We ran r2SCAN+rVV10 shifted to the HSE06 gap on monoclinic NaTlCuBr3 (space group #11) and found that its long-wavelength refractive index is 1.96, its high-frequency dielectric constant is 3.84, its refractive index at 589 nm is 2.02, its Δn(λ → ∞) is 0.036, its birefringence Δn at 589 nm is 0.046 and its Abbe no. is 22. When rhombohedral SrFeSn(PO4)3 (space group #148) is calculated with r2SCAN+U shifted to the HSE06 gap, the long-wavelength refractive index is 1.68, the high-frequency dielectric constant is 2.82, the refractive index at 589 nm is 1.71, the Δn(λ → ∞) is 0.023, the birefringence Δn at 589 nm is 0.023 and the Abbe no. is 38. We ran r2SCAN+rVV10 shifted to the HSE06 gap on triclinic C16H15FN4O (space group #2) and found that its long-wavelength refractive index is 1.84, its high-frequency dielectric constant is 3.39, its refractive index at 589 nm is 1.91, its Δn(λ → ∞) is 0.423, its birefringence Δn at 589 nm is 0.504 and its Abbe no. is 15. We ran r2SCAN shifted to the HSE06 gap on monoclinic CsTlBe2F8 (space group #12) and found that its long-wavelength refractive index is 1.44, its high-frequency dielectric constant is 2.07, its refractive index at 589 nm is 1.45, its Δn(λ → ∞) is 0.016, its birefringence Δn at 589 nm is 0.017 and its Abbe no. is 60. We ran r2SCAN+rVV10 shifted to the HSE06 gap on hexagonal RbLuTe2 (space group #194) and found that its long-wavelength refractive index is 2.47, its high-frequency dielectric constant is 6.10, its refractive index at 589 nm is 2.71, its Δn(λ → ∞) is 0.127, its birefringence Δn at 589 nm is 0.210 and its lowest photon energy with direct absorption coefficient α_dir ≥ 1 μm⁻¹ is 3.08 eV. When trigonal BaMgVF6 (space group #163) is calculated with r2SCAN+U shifted to the HSE06 gap, the long-wavelength refractive index is 1.46, the high-frequency dielectric constant is 2.12, the refractive index at 589 nm is 1.46, the Δn(λ → ∞) is 0.006, the birefringence Δn at 589 nm is 0.007 and the Abbe no. is 80. When monoclinic BaZnTi2O6 (space group #15) is calculated with r2SCAN shifted to the HSE06 gap, the long-wavelength refractive index is 1.91, the high-frequency dielectric constant is 3.64, the refractive index at 589 nm is 1.95, the Δn(λ → ∞) is 0.082, the birefringence Δn at 589 nm is 0.090 and the Abbe no. is 31. When monoclinic C7H12O6 (space group #4) is calculated with r2SCAN+rVV10 shifted to the HSE06 gap, the long-wavelength refractive index is 1.57, the high-frequency dielectric constant is 2.46, the refractive index at 589 nm is 1.58, the Δn(λ → ∞) is 0.064, the birefringence Δn at 589 nm is 0.067 and the Abbe no. is 71.